First-principles data

DFT-LDA gives P incorporated on the S sublattice (PS) in HgCdSTe (No. 160) (1 out of 7) (remark: doubtful: it includes the strain energy of another functional's geometry) a substitution energy of 1.2 eV.

r2SCAN meta-GGA predicts that a film with its surfaces parallel to the (001) planes of AgMg₂ (around 10 Å in thickness) has a calculated band gap of 0.0 eV.